Computed values

We ran DD-PBE0 on HSE06 geometries on a Si vacancy (VSi) in 4H-SiC (4H polytype, charge -2, spin 1, on the quasi-cubic site of Si, about Cs symmetry) (remark: such values missed their lab check; not fully relaxed; not corrected for spin contamination; values under 150 MHz may be the supercell's) and found that its axial ZFS D_SS from the spin-spin interaction alone is 1758 MHz and its absolute value of the rhombic ZFS parameter E (spin-spin part) is 128 MHz.